{"compound": "lone Ta ad-atom on Rh(100)", "method": "r2SCAN+rVV10", "remark": "the program warned about an electronic state", "distance to the nearest Rh atom (at the easiest hop's saddle) [Å]": 2.22, "height above the clean surface's outermost atom (at the easiest hop's saddle) [Å]": 1.70, "Bader charge (at the easiest hop's saddle) [e]": 1.02, "magnitude of its Hirshfeld spin moment (at the easiest hop's saddle) [μB]": 0.00}